DFT results

ordered ScAs₀.₅P₀.₅ (P6₃/mmc) was studied in r2SCAN, where its B0 equals 97 GPa. Sc₂(CN₂)₃ (P6₃/mcm) was studied in HSE06, where its computed Eg equals 3.8 eV. Within r2SCAN+rVV10, ordered Mg₀.₇₅Hg₀.₂₅Se(103) (I4̄2m) is found to have a surface energy σ of 0.7 J/m2. Within r2SCAN+rVV10, Si₆Se (Pmma) is found to have a heat of formation of -0.1 eV/atom.